Simulation summary

Task: estimate the LAK on r2SCAN geometries result for an O atom (bonded to 2 Ga and 2 Zn; 2.82 Å from the defect) at an O vacancy holding one H (charge -1; as H on metal; the missing O was bonded to 1 In, 1 Ga and 1 Zn; nearest metals In at 2.0 Å, Zn at 2.0 Å, Ga at 2.0 Å, Ga at 3.0 Å and Zn at 3.7 Å) in InGaZnO4 in a low-density amorphous state at 4.75 g/cm³ (remark: such values missed their lab check; a learned potential made the glass; it may ionize in a larger cell; metals trap two of the electrons, and in HSE06 such forms are almost never as stable as charge +1).
Answer: ¹⁷O quadrupole coupling C_Q (eQV_zz/h) -2.74 MHz